According to HISS, a Si dangling bond (backed by two O and one Si) with added CH3 near the interface of SiO2 on Si(110) (1.4 Å into the amorphous SiO2 from interface 1) (remark: one site in one model; shallow levels aren't counted; a lower structure may be missing) has a Fermi-level-independent charge state within the band gap of Si of 0.00 e. According to TASK, a regular Hf atom (as a self-trapping site) near the interface of HfO2/SiO2 on Si(110) (0.5 Å into the amorphous SiO2 from interface 3, the second interface of SiO2 with HfO2, at a site bonded to 5 O) (remark: one site in one model; shallow levels aren't counted) has a Fermi-level-independent charge state within the band gap of Si of 0.00 e. At the TASK level, a Si dangling bond (backed by three Si, a centre of the Pb family) with added SH near the interface of Si(001)/Si4O5N2 interface (0.9 Å into the Si from interface 1) (remark: one site in one model; shallow levels aren't counted; a lower structure may be missing) shows a Fermi-level-independent charge state within the band gap of Si of 0.00 e.